Task: estimate the transition-state theory on rev-vdW-DF2//r²SCAN+rVV10 (no better than guessing on published processes) result for the initial uptake of tetrakis(dimethylamido)hafnium with no inhibitor on bare tetragonal W2N(001), of the β-Mo2N type versus amorphous HfO2 with 6.7 OH per nm² (P_prec = 10 Pa) (remark: this method missed its lab check on sticking probabilities; first steps on ideal surfaces, not a film's selectivity; one patch of a glass that a learned potential made; the slab has a lower form; this approach missed its lab check on selectivity; uptake on W2N(001) may be too high).
Answer: log₁₀(r(W2N(001))/r(HfO2)), T = 150 °C 0.0, log₁₀(r(W2N(001))/r(HfO2)), T = 250 °C 0.0 and log₁₀(r(W2N(001))/r(HfO2)), T = 350 °C 0.2

Q: What does transition-state theory on r²SCAN+rVV10 give for the reaction [C4H7O]* + HfI4 → I* + [C4H7O]HfI3* at a full inhibitor layer of butanal (bound by butanal → C4H7O* + ½ H2; 3.8 per nm²) on pristine Ru(0001) (supercell area 1.57 nm², p_gas = 10 Pa) (remark: not checked against measurements; from a constrained structure, not a true saddle; the product can fall back, so it assumes a further step that takes 1 s; the top may be a constrained point on the way into the layer; with estimated vibrations)?
A: The log10 of net reaction events per site per second at 250 °C, disregarding competing reactions is 0.8.

Task: estimate the r²SCAN+rVV10 result for the reaction OH* + OctSH → C8H17S* + H2O (OctSH = 1-octanethiol) on amorphous HfO2 with 6.7 OH per nm² (2.39 nm² cell) (remark: one patch of a glass that a learned potential made).
Answer: transition-state Bader charge of the reacting Hf atom 2.70 e, transition-state Bader charge of the reacting O atom -1.23 e, transition-state Bader charge of the reacting S atom -0.50 e and transition-state Bader charge of the reacting H atom 0.40 e

Q: What does rev-vdW-DF2//r²SCAN+rVV10 give for Mo(CO)6 adsorbed on a full inhibitor layer of methanethiol (bound by MeSH → CH3S* + ½ H2; 8.1 per nm²), less one molecule per cell, on pristine W(110) (1.48 nm² supercell) (remark: not checked against measurements; the reference layer relaxed to a lower form)?
A: The molecular adsorption energy (negative if bound) is -0.37 eV.

Task: estimate the transition-state theory on optB88-vdW//r²SCAN+rVV10 result for the reaction [C4H9S]* + SiH3(NSi2H6) → NSi2H6* + [C4H9S]SiH3 at a full inhibitor layer of butanethiol (bound by BuSH → C4H9S* + ½ H2; 6.1 per nm²) on bare Cu(111) (1.48 nm² cell, gas at 10 Pa) (remark: not checked against measurements; a surface atom is drawn up, over an unknown barrier; from a constrained structure, not a true saddle; with estimated vibrations).
Answer: log10(k/s⁻¹) from the adsorbed state at 250 °C -39.2

Task: estimate the HSE06-D3(BJ)//r²SCAN+rVV10 result for the reaction N-H* + Mo(PhEt)2 → N-Mo(PhEt)(PhEt·H)* (Mo(PhEt)2 = bis(ethylbenzene)molybdenum) on amorphous Si3N4 with 4.3 F and 4.3 NH per nm² (1.16 nm² cell) (remark: r2SCAN+rVV10 missed its lab check on barriers; a lower path may exist; a structure isn't fully relaxed; its edge-sharing tetrahedra may be unusually reactive; one patch of a glass that a learned potential made; the slab has a lower form).
Answer: transition-state energy relative to the separated reactants 1.10 eV

Task: estimate the r²SCAN+rVV10 result for the reaction RuO4 → RuO3* + O* (opening one of the surface's Si-Si bonds, with one of its O inserted into a bond of the surface) on Si(100)-(2×1), with one Cl on each dimer atom (1.18 nm² cell) (remark: this method missed its lab check on barriers; a higher saddle may lie on the way; a structure isn't fully relaxed).
Answer: transition-state energy relative to the separated reactants -3.75 eV

Q: What does transition-state theory on rev-vdW-DF2//r²SCAN+rVV10 give for tetrakis(dimethylamido)hafnium adsorbed on a full inhibitor layer of pyridine (bound by pyridine → pyridine*; 1.9 per nm²), less one molecule per cell, on Ru(0001) surface covered by disordered RuO2 with 3.8 OH/nm² (Ru native-oxide model) (1.57 nm² supercell) (remark: not checked against measurements; its electronic state is in doubt; one patch of a glass that a learned potential made; with estimated vibrations)?
A: The Arrhenius E_a for molecular desorption at 250 °C is 1.58 eV, the log10 k_des (k_des in s⁻¹) for desorption of the intact molecule at 150 °C is 3.3, the log10 k_des (k_des in s⁻¹) for desorption of the intact molecule at 250 °C is 7.0 and the log10 k_des (k_des in s⁻¹) for desorption of the intact molecule at 350 °C is 9.4.

Task: estimate the optB88-vdW//r²SCAN+rVV10 result for the reaction [C4H9S]* + ZrCp(NMe2)3 → NMe2* + [C4H9S]Zr(C5H5)(NMe2)2 (ZrCp(NMe2)3 = (cyclopentadienyl)tris(dimethylamido)zirconium) at a full inhibitor layer of butanethiol (bound by BuSH → C4H9S* + ½ H2; 5.6 per nm²), less one molecule per cell, on bare (100) face of TiN (1.78 nm² supercell) (remark: not checked against measurements; from a constrained structure, not a true saddle; its electronic state is in doubt; the reference layer relaxed to a lower form).
Answer: barrier height measured from the adsorbed state 4.84 eV

Q: What does transition-state theory on optB88-vdW//r²SCAN+rVV10 give for the reaction O-H* + Ru(acac)2(CO)2 → O-Ru(acac)(CO)2* + Hacac (Ru(acac)2(CO)2 = bis(acetylacetonato)dicarbonylruthenium) on amorphous Al2O3 with 7.2 OH per 100 Å² of surface (supercell area 2.22 nm², p_gas = 10 Pa) (remark: r2SCAN+rVV10 missed its lab check on sticking probabilities; one patch of a glass that a learned potential made; the slab has a lower form)?
A: The log10 of net reaction events per site per second at 150 °C, disregarding competing reactions is -8.8, the log10 of net reaction events per site per second at 250 °C, disregarding competing reactions is -5.4, the log10 of net reaction events per site per second at 350 °C, disregarding competing reactions is -4.5 and the log10 of net reaction events per site per second at 450 °C, disregarding competing reactions is -4.1.

Task: estimate the transition-state theory on rev-vdW-DF2//r²SCAN+rVV10 result for the reaction Mo(PhEt)(PhEt·H)* + H2 → MoH(PhEt)* + PhEt·H2 on a-TiO2 at 4.1 OH nm⁻² with surface-bound O-Mo(PhEt)(PhEt·H)* from the bis(ethylbenzene)molybdenum + O-H* step that moves H onto a PhEt ring (supercell area 1.46 nm², p_gas = 10 Pa) (remark: not checked against measurements; a lower path may exist; one patch of a glass that a learned potential made; other bonds change too; the precursor's own reaction is doubtful).
Answer: Arrhenius activation energy at 250 °C, relative to the adsorbed state 0.82 eV, log10(k/s⁻¹) from the adsorbed state at 250 °C 2.9 and log10 of the reactive sticking coefficient at 250 °C -10.1

Task: estimate the transition-state theory on HSE06-D3(BJ)//r²SCAN+rVV10 result for MoO2Cl2 adsorbed on a full inhibitor layer of aniline (bound by aniline + OH* → C6H6N* + H2O; 3.6 per nm²), less one molecule per cell, on OH-covered wurtzite CoO(0001) (5.7 bridging OH/nm²) as a model for the native oxide on Co (1.40 nm² supercell) (remark: not checked against measurements; with estimated vibrations).
Answer: Arrhenius E_a for molecular desorption at 400 °C 2.09 eV, log10 k_des (k_des in s⁻¹) for desorption of the intact molecule at 250 °C -2.5, log10 k_des (k_des in s⁻¹) for desorption of the intact molecule at 400 °C 2.1 and log10 k_des (k_des in s⁻¹) for desorption of the intact molecule at 550 °C 4.9

Q: What does ωB97M-V//r²SCAN+rVV10 give for the reaction MoOCl4 → MoOCl4* (with its Mo=O added across a bond of the surface's Si, which opens) on amorphous SiO2 bearing 4.1 fluorine atoms per square nanometer (1.45 nm² supercell) (remark: r2SCAN+rVV10 missed its lab check on barriers; a higher saddle may lie on the way; one patch of a glass that a learned potential made; the slab has a lower form)?
A: The barrier height measured from the adsorbed state is 1.75 eV and the transition-state energy relative to the separated reactants is 0.97 eV.

Q: What does transition-state theory on r²SCAN+rVV10 give for RuO4 adsorbed on 2×1-reconstructed Ge(100) with both atoms of each dimer terminated by one H apiece (1.28 nm² supercell) (remark: not checked against measurements; an electron probably moves on adsorption)?
A: The Arrhenius E_a for molecular desorption at 250 °C is 0.50 eV, the log10 of the desorption prefactor of the molecularly adsorbed species in s⁻¹ at 250 °C is 15.2, the log10 k_des (k_des in s⁻¹) for desorption of the intact molecule at 150 °C is 9.3, the log10 k_des (k_des in s⁻¹) for desorption of the intact molecule at 250 °C is 10.4, the log10 k_des (k_des in s⁻¹) for desorption of the intact molecule at 350 °C is 11.2 and the log10 k_des (k_des in s⁻¹) for desorption of the intact molecule at 450 °C is 11.7.

Q: What does rev-vdW-DF2//r²SCAN+rVV10 give for the reaction Ru(EtCp)2 → Ru(EtCp)* + EtCp* (Ru(EtCp)2 = bis(ethylcyclopentadienyl)ruthenium) at a full inhibitor layer of butanethiol (bound by BuSH → C4H9S* + H*; 4.4 per nm²), less one molecule per cell, on clean NiSi(010) (Pnma setting, b the shortest axis) (1.13 nm² supercell) (remark: not checked against measurements; from a constrained structure, not a true saddle; the reference layer relaxed to a lower form; the slab has a lower form)?
A: The transition-state energy relative to the separated reactants is 3.85 eV, the barrier height measured from the adsorbed state is 4.43 eV and the ΔE‡ shift of the TS level by the inhibitor (inhibited − uninhibited, best site on each) is 5.36 eV.

Task: estimate the transition-state theory on rev-vdW-DF2//r²SCAN+rVV10 result for MoO2Cl2 adsorbed on a full inhibitor layer of ethanol (bound by EtOH + OH* → C2H5O* + H2O; 3.4 per nm²) on a-MoO3 with 4.1 OH/nm² (Mo native oxide model) (supercell area 1.46 nm², p_gas = 10 Pa) (remark: not checked against measurements; one patch of a glass that a learned potential made; with estimated vibrations).
Answer: log10 of the fractional coverage of physisorbed or chemisorbed intact molecules in equilibrium with the gas at 400 °C, not counting reactions -9.4

Q: What does r²SCAN+rVV10 give for HfCl4 adsorbed on a full inhibitor layer of butanethiol (bound by BuSH → C4H9S* + ½ H2; 5.7 per nm²), less one molecule per cell, on pristine Ir(111) (1.59 nm² supercell)?
A: The shortest distance from the molecule's Hf to the surface's Ir is 2.70 Å, the shortest distance from the molecule's Cl to the surface's Ir is 2.40 Å, the height of the precursor Hf atom above the topmost heavy atom of the undisturbed layer is -4.5 Å and the Q_Bader(adsorbate) is -0.22 e.

Q: What does transition-state theory on optB88-vdW//r²SCAN+rVV10 give for the reaction O-H* + Mo(PhEt)2 → O-Mo(PhEt)(PhEt·H)* (Mo(PhEt)2 = bis(ethylbenzene)molybdenum) on amorphous Si2N2O substrate exposing 1.7 NH2, 3.4 OH and 3.4 NH sites per square nanometer (supercell area 1.18 nm², p_gas = 10 Pa) (remark: r2SCAN+rVV10 missed its lab check on sticking probabilities; a higher saddle may lie on the way; a lower path may exist; an unconfirmed saddle; from a constrained structure, not a true saddle; its edge-sharing tetrahedra may be unusually reactive; one patch of a glass that a learned potential made; the slab has a lower form)?
A: The Arrhenius activation energy at 250 °C, relative to the adsorbed state is 1.21 eV, the log10(k/s⁻¹) from the adsorbed state at 250 °C is 0.2, the log10(k_rev/s⁻¹) at 250 °C is 7.2 and the log10 of the forward turnover frequency in s⁻¹ at 250 °C, neglecting the reverse reaction is -4.0.

Task: estimate the transition-state theory on rev-vdW-DF2//r²SCAN+rVV10 result for MoO2Cl2 adsorbed on a full inhibitor layer of aniline (bound by aniline → C6H6N* + H*; 4.5 per nm²), less one molecule per cell, on clean C54-TiSi2(001) (supercell area 1.57 nm², p_gas = 10 Pa) (remark: not checked against measurements; a ligand has nearly transferred in the adsorbed state; the slab has a lower form; with estimated vibrations).
Answer: log10 of the fractional coverage of physisorbed or chemisorbed intact molecules in equilibrium with the gas at 400 °C, not counting reactions 0.0

Task: estimate the transition-state theory on rev-vdW-DF2//r²SCAN+rVV10 (no better than guessing on published processes) result for the initial uptake of hydridodimethylaluminium with no inhibitor on bare Cu(111) versus amorphous SiO2 with 4.1 OH per nm² (precursor at 10 Pa) (remark: this method missed its lab check on sticking probabilities; first steps on ideal surfaces, not a film's selectivity; one patch of a glass that a learned potential made; the slab has a lower form; this approach missed its lab check on selectivity; uptake on Cu(111) may be too high).
Answer: log10 of the uptake rate ratio of Cu(111) to SiO2 at 150 °C 0.0, log10 of the uptake rate ratio of Cu(111) to SiO2 at 250 °C 0.0 and log10 of the uptake rate ratio of Cu(111) to SiO2 at 350 °C 0.0

Q: What does transition-state theory on optB88-vdW//r²SCAN+rVV10 give for the reaction Mo(PhEt)* + H2 → Mo(H2)* + PhEt on amorphous WO3 with 4.1 OH per nm² (a model of tungsten's native oxide), carrying the product of Mo(PhEt)2 → Mo(PhEt)* + PhEt (supercell area 1.46 nm², p_gas = 10 Pa) (remark: not checked against measurements; a lower path may exist; from a constrained structure, not a true saddle; one patch of a glass that a learned potential made; the precursor's own reaction is doubtful; with estimated vibrations)?
A: The log10 of net reaction events per site per second at 150 °C, disregarding competing reactions is -8.3, the log10 of net reaction events per site per second at 250 °C, disregarding competing reactions is -6.0, the log10 of net reaction events per site per second at 350 °C, disregarding competing reactions is -4.4 and the log10 of net reaction events per site per second at 450 °C, disregarding competing reactions is -3.2.